DFT results

formula, space group, system, theory, remark, result
cubic NbHfSrLiO6, "F-43m, No. 216", -, r2SCAN, -, V/N 13 Å^3/atom
orthorhombic intermetallic Co5Ni3Pt2, "Amm2, No. 38", -, PBEsol, -, net spin moment 1.1 μB per atom
orthorhombic intermetallic Ni3HgAlGa, "Pmmm, No. 47", +0.5% isotropic strain within the (001) plane, PBEsol, -, V/N 13 Å^3/atom
Nb4FeIr3, I4/mmm, -, PBEsol, -, crystallographic density D_x 13.74 g/cc; mean nearest-neighbour distance 2.728 angstrom; cell parameter a 4.022 angstrom; cell length c 15.01 angstrom; mean bond length between the Nb site and its 14 nearest neighbours 2.920 angstrom
tetragonal Li4Sr4Bi3Sb (lithium strontium bismuth antimonide), "I4mm, No. 107", "ε_[100] = +1.5%, uniaxial", evGW0@r2SCAN, -, calculated energy band gap 1.4 eV
orthorhombic CoPtNiSi3 (cobalt platinum nickel silicide), "Pmm2, No. 25", +0.5% isotropic strain within the (100) plane, r2SCAN, -, cell parameter a 3.693 angstrom; lattice constant b 3.815 angstrom; cell length c 5.757 angstrom; crystallographic density D_x 8.127 g/cc; mean nearest-neighbour distance 2.321 angstrom; d_min(Ni–first shell) 2.273 angstrom
tetradymite-type Bi2Se2Te, -, "+4.5% equibiaxial strain in (11-20), other strain components zero", vdW-DF-cx, -, average electron effective mass 0.15 m0
Sn3SbO4F3, R3, on the lattice of Sn3AsO4F3, HSE06, -, mean nearest-neighbour distance 1.989 angstrom; mean bond length between the Sb site and its 4 nearest neighbours 1.877 angstrom
monoclinic Ga6N2P3As, "Cm, No. 8", -, LDA, doubtful: it includes the strain energy of another functional's geometry, heat of formation -0.4 eV per atom
tetragonal intermetallic HfTi4W5, "P4/mmm, No. 123", -, SevenNet-0 (machine-learned potential), without LO-TO splitting, highest phonon wavenumber at q = 0 (without LO–TO splitting) 280 cm⁻¹
tetragonal La4Si2O, "I4/mmm, No. 139", -, PBEsol, -, DOS within ~0.2 eV of E_F 0.931 states/eV per atom
Pb2GeSe4, P21/m, -, r2SCAN, -, V/N 29 Å^3/atom
triclinic intermetallic BaAl, "P-1, No. 2", -, SevenNet-0 (machine-learned potential), -, B_0 23 GPa
Al3B5P5As3, P3m1, -, LDA, -, V/N 15 Å^3/atom
trigonal Pd3Ta2S8 (palladium tantalum sulfide), "P-3m1, No. 164", -, PET-OMat-S+D3(BJ) (machine-learned potential), -, V/N 23 Å^3/atom
monoclinic Sc4P2Se3, "C2/m, No. 12", -, r2SCAN, -, heat of formation -1.7 eV per atom
rhombohedral Ta5C3As2, "R-3m, No. 166", -, HSE12s, -, calculated energy band gap 0.0 eV
tetragonal intermetallic MgNi6Ga, "P4/mmm, No. 123", in the MgPt6Ga lattice, AM05, -, net spin moment 0.3 μB per atom
rhombohedral InZnPS, "R3m, No. 160", -, r2SCAN, -, B_0 70 GPa
trigonal W2CoPd2Si4 (tungsten cobalt palladium silicide), "P3m1, No. 156", -, RPA@r2SCAN, -, heat of formation 0.2 eV per atom
rhombohedral HfNb2WC3 (hafnium niobium tungsten carbide), "R3m, No. 160", -, revTPSS, -, DOS within ~0.2 eV of E_F 0.407 states/eV per atom
La2HfRh4Ge3, P-4m2, +1% biaxial strain in the (100) plane, r2SCAN, -, V/N 19 Å^3/atom
tetragonal intermetallic CuGa3, "P42/mnm, No. 136", -, PET-OMat-S (machine-learned potential), -, heat of formation 0.0 eV per atom
rhombohedral Zn5Hg2S5Se2, "R3m, No. 160", -, PBEsol, -, V/N 22 Å^3/atom